{"compound": "isolated slab with 8 metal-atom layers built from bulk P42/nmc ZrO2 in the (100) orientation", "system": "indexed on a 3.6 × 3.6 × 5.2 Å cell, with 1 NH3 taken up on each face per 37 Å² cell", "method": "PBEsol on r2SCAN+rVV10 geometries", "remark": "not checked against measurements; it may have no barrier to the lower form; sensitive to the arrangement of H; only metastable", "magnitude of the vacuum-level offset between the two faces [eV]": 0.89}